| formula | symmetry | system | functional | computed band-gap energy [eV] |
|---|---|---|---|---|
| lead cadmium tin telluride Pb2CdSnTe4 | Cccm | uniaxial [100] strain of +1.6% | HSE | 0.00 |